Within HSE06@PBE, Na2SnSe3 (P-1) is found to have a calculated bandgap of 1.97 eV.
Within HSE06@PBE, ZrSnS4 (P3m1) is found to have a calculated max. energy gap near EF of 1.808 eV and a calculated HOMO-LUMO energy gap ΔEHL of 1.808 eV.
Within DFT (PBE), a (111) surface slab of LuGa3 (about 10 Å thick) (remark: doubtful) is found to have an electronic DOS in a window of about ±0.2 eV centered on the Fermi energy of 0.445 states/eV per atom.
CoNiAl2 (P4/mmm) was studied in CHGNet 0.3.0 (machine-learned potential), where its average volume per atom equals 11.8 Å³ per atom.
Within DFT (PBEsol), PtPd2NiSi4 (Pm) is found to have an electronic DOS in a window of about ±0.4 eV centered on the Fermi energy of 0.281 states/eV per atom.
Within rev-vdW-DF2, NiV2O6 (C2/m) is found to have an E_f of -2.11 eV atom⁻¹.
Within DFT (PBE), an ordered Ta0.25Nb0.75(110) slab (Fm-3m) (9.4 Å film) is found to have a work function φ of 4.58 eV.
Within DFT (PBE), ordered Mg0.8Zn0.2O (I4/m) (remark: doubtful) is found to have a harmonic average of the effective mass of holes over crystal directions of 2.272 m0.